DFT results

We ran HSE03 on Hf substituting for Ti in TiNi2Sn in Fm-3m (1 in 8) and found that its near-Fermi-level density of states (DOS, window half-width ≈ 0.4 eV) is 0.424 states/eV per atom. We ran HSE06 on orthorhombic La2Cu2O5 in Pbam and found that its near-Fermi-level density of states (DOS, window half-width ≈ 0.4 eV) is 0.182 states/eV per atom. When the point defect Se_P in tetragonal MgPt5P in P4/mmm (1 out of 4) is calculated with HISS, the near-Fermi-level density of states (DOS, window half-width ≈ 0.4 eV) is 0.251 states/eV per atom. We ran PBEsol on Sc4SbTe3 in Pmm2 and found that its near-Fermi-level density of states (DOS, window half-width ≈ 0.4 eV) is 0.653 states/eV per atom. When the point defect Ge_Mn (next to 3 F and 3 S) in trigonal LiMn3S4F2 in P-3m1 (1 out of 9) is calculated with r2SCAN+rVV10, the near-Fermi-level density of states (DOS, window half-width ≈ 0.4 eV) is 0.225 states/eV per atom, the spin polarisation of the electronic states near the Fermi level is 97.29 %, the net spin magnetization integrated over the cell is 31 μ_B and the highest spin moment of any atom is 4.175 μ_B. When the point defect Cd_Al in cubic LiMoOsAl in F-43m (1 out of 8) is calculated with PBEsol, the near-Fermi-level density of states (DOS, window half-width ≈ 0.4 eV) is 0.326 states/eV per atom. When Zr4N3 in Cmmm is calculated with LAK, the near-Fermi-level density of states (DOS, window half-width ≈ 0.4 eV) is 0.380 states/eV per atom. We ran PBEsol on Fe substituting for Cu (site 1 of 3) in Ag5Cu3 in P4mm (1 in 12) and found that its near-Fermi-level density of states (DOS, window half-width ≈ 0.4 eV) is 0.367 states/eV per atom, its spin polarisation of the electronic states near the Fermi level is -23.16 %, its net spin magnetization integrated over the cell is 2.766 μ_B and its highest spin moment of any atom is 2.832 μ_B.